Cr3GaCN (P-3m1) was studied in r2SCAN, where its average Bader volume per Cr atom equals 9.1 Å3, its average Bader volume per Ga atom equals 17.2 Å3, its average Bader volume per C atom equals 10.0 Å3 and its average Bader volume per N atom equals 10.0 Å3.
Fe$_{2}$Ni$_{5}$Ga (Fmmm) was studied in r2SCAN, where its average Bader volume per Fe atom equals 10.5 Å3, its average Bader volume per Ni atom equals 11.4 Å3 and its average Bader volume per Ga atom equals 11.4 Å3.
MoNiAu$_{2}$ (P4mm) was studied in r2SCAN, where its average Bader volume per Mo atom equals 14.0 Å3, its average Bader volume per Ni atom equals 11.5 Å3 and its average Bader volume per Au atom equals 17.6 Å3.
Within r2SCAN+rVV10, CsAuAmSe3 (Cmcm) is found to have an average Bader volume per Cs atom of 36.4 Å3, an average Bader volume per Au atom of 24.0 Å3, an average Bader volume per Am atom of 19.8 Å3 and an average Bader volume per Se atom of 32.7 Å3.
Within r2SCAN, LaCu2Sn (Pmmn) is found to have an average Bader volume per La atom of 23.5 Å3, an average Bader volume per Cu atom of 17.4 Å3 and an average Bader volume per Sn atom of 25.8 Å3.
Within r2SCAN+rVV10, Ca$_{3}$SnTe$_{4}$ (Cmmm) is found to have an average Bader volume per Ca atom of 14.9 Å3, an average Bader volume per Sn atom of 25.3 Å3 and an average Bader volume per Te atom of 46.9 Å3.
AgZn$_{3}$Al$_{2}$ (Pmc2$_{1}$) was studied in r2SCAN, where its average Bader volume per Ag atom equals 19.0 Å3, its average Bader volume per Zn atom equals 15.7 Å3 and its average Bader volume per Al atom equals 13.4 Å3.
Within r2SCAN+rVV10, Rb$_{3}$Tl$_{2}$Br$_{9}$ (P-3m1) is found to have an average Bader volume per Rb atom of 30.8 Å3, an average Bader volume per Tl atom of 19.4 Å3 and an average Bader volume per Br atom of 38.4 Å3.
Within r2SCAN, Pt$_{2}$Ge$_{3}$ (Pnma) is found to have an average Bader volume per Pt atom of 20.4 Å3 and an average Bader volume per Ge atom of 15.7 Å3.
Within r2SCAN, LaRhPtIn (P-6m2) is found to have an average Bader volume per La atom of 21.0 Å3, an average Bader volume per Rh atom of 21.4 Å3, an average Bader volume per Pt atom of 24.4 Å3 and an average Bader volume per In atom of 19.3 Å3.
Within r2SCAN+rVV10, Eu$_{2}$PBr (R-3m) is found to have an average Bader volume per Eu atom of 21.3 Å3, an average Bader volume per P atom of 35.0 Å3 and an average Bader volume per Br atom of 35.7 Å3.
Tl$_{3}$BS$_{3}$ (P2$_{1}$/m) was studied in r2SCAN, where its average Bader volume per Tl atom equals 30.5 Å3, its average Bader volume per B atom equals 4.2 Å3 and its average Bader volume per S atom equals 28.8 Å3.
SrCuZn$_{2}$F$_{8}$ (Cmmm) was studied in r2SCAN+U, where its average Bader volume per Sr atom equals 16.5 Å3, its average Bader volume per Cu atom equals 9.0 Å3, its average Bader volume per Zn atom equals 9.2 Å3 and its average Bader volume per F atom equals 14.5 Å3.
Within r2SCAN+rVV10, Sr$_{2}$RhBiN (P4/mmm) is found to have an average Bader volume per Sr atom of 19.2 Å3, an average Bader volume per Rh atom of 25.6 Å3, an average Bader volume per Bi atom of 43.0 Å3 and an average Bader volume per N atom of 14.3 Å3.
TiNiRhPt (Pmmm) was studied in r2SCAN, where its average Bader volume per Ti atom equals 8.8 Å3, its average Bader volume per Ni atom equals 11.3 Å3, its average Bader volume per Rh atom equals 15.8 Å3 and its average Bader volume per Pt atom equals 18.2 Å3.
PuCm$_{2}$O$_{6}$ (P-3m1) was studied in r2SCAN+U, where its average Bader volume per Pu atom equals 14.2 Å3, its average QTAIM atomic volume of Cm equals 15.6 Å3 and its average Bader volume per O atom equals 12.3 Å3.
NaV$_{2}$AsO$_{8}$ (C2/m) was studied in r2SCAN, where its average Bader volume per Na atom equals 8.8 Å3, its average Bader volume per V atom equals 7.7 Å3, its average Bader volume per As atom equals 5.7 Å3 and its average Bader volume per O atom equals 15.6 Å3.
Ag7In2Ga2 (C2/m) was studied in r2SCAN, where its average Bader volume per Ag atom equals 18.3 Å3, its average Bader volume per In atom equals 21.0 Å3 and its average Bader volume per Ga atom equals 18.1 Å3.
Ti$_{4}$TaPd$_{3}$ (Pmmm) was studied in r2SCAN, where its average Bader volume per Ti atom equals 10.9 Å3, its average Bader volume per Ta atom equals 22.0 Å3 and its average Bader volume per Pd atom equals 20.8 Å3.
Within r2SCAN, Li$_{5}$PuSe$_{4}$ (Immm) is found to have an average Bader volume per Li atom of 4.0 Å3, an average Bader volume per Pu atom of 21.1 Å3 and an average Bader volume per Se atom of 44.1 Å3.
Within r2SCAN, NiRuGaAl (F-43m) is found to have an average Bader volume per Ni atom of 13.5 Å3, an average Bader volume per Ru atom of 20.2 Å3, an average Bader volume per Ga atom of 11.3 Å3 and an average Bader volume per Al atom of 5.4 Å3.
Sc$_{6}$In$_{5}$Al (Cmmm) was studied in r2SCAN, where its average Bader volume per Sc atom equals 13.7 Å3, its average Bader volume per In atom equals 30.6 Å3 and its average Bader volume per Al atom equals 26.4 Å3.
Ba2AgPuO6 (I4/m) was studied in r2SCAN+U, where its average Bader volume per Ag atom equals 16.2 Å3, its average Bader volume per Ba atom equals 23.8 Å3, its average Bader volume per Pu atom equals 12.8 Å3 and its average Bader volume per O atom equals 13.8 Å3.
C$_{2}$H$_{5}$ClZn (Pbca) was studied in r2SCAN+rVV10, where its average Bader volume per Zn atom equals 14.8 Å3, its average Bader volume per C atom equals 10.8 Å3, its average Bader volume per H atom equals 6.6 Å3 and its average Bader volume per Cl atom equals 27.2 Å3.
CoPtZn$_{2}$ (Fm-3m) was studied in r2SCAN, where its average Bader volume per Co atom equals 11.9 Å3, its average Bader volume per Pt atom equals 19.6 Å3 and its average Bader volume per Zn atom equals 10.8 Å3.
akimotoite (MgSiO$_{3}$) was studied in r2SCAN, where its average Bader volume per Mg atom equals 4.5 Å3, its average Bader volume per Si atom equals 2.5 Å3 and its average Bader volume per O atom equals 12.2 Å3.
Y$_{2}$Cr$_{4}$Al$_{3}$C$_{3}$ (C2/c) was studied in r2SCAN, where its average Bader volume per Y atom equals 14.0 Å3, its average Bader volume per Cr atom equals 11.4 Å3, its average Bader volume per Al atom equals 18.9 Å3 and its average Bader volume per C atom equals 11.8 Å3.
Fr$_{6}$RaCl$_{8}$ (Fm-3m) was studied in r2SCAN+rVV10, where its average Bader volume per Fr atom equals 44.8 Å3, its average Bader volume per Ra atom equals 32.0 Å3 and its average Bader volume per Cl atom equals 39.2 Å3.
MnMo$_{2}$Se$_{4}$S$_{2}$ (Cc) was studied in r2SCAN+rVV10, where its average Bader volume per Mn atom equals 9.5 Å3, its average Bader volume per Mo atom equals 13.8 Å3, its average Bader volume per Se atom equals 23.8 Å3 and its average Bader volume per S atom equals 22.4 Å3.
Within r2SCAN, Zr$_{2}$TaFe (P4mm) is found to have an average Bader volume per Zr atom of 19.0 Å3, an average Bader volume per Ta atom of 19.7 Å3 and an average Bader volume per Fe atom of 16.8 Å3.
ScCrPt$_{6}$ (P4/mmm) was studied in r2SCAN, where its average Bader volume per Sc atom equals 9.0 Å3, its average Bader volume per Cr atom equals 9.6 Å3 and its average Bader volume per Pt atom equals 17.3 Å3.
Ba2NiMnClF7 (P21/m) was studied in r2SCAN+U, where its average Bader volume per Ba atom equals 23.8 Å3, its average Bader volume per Ni atom equals 8.9 Å3, its average Bader volume per Mn atom equals 10.0 Å3, its average Bader volume per Cl atom equals 28.0 Å3 and its average Bader volume per F atom equals 14.0 Å3.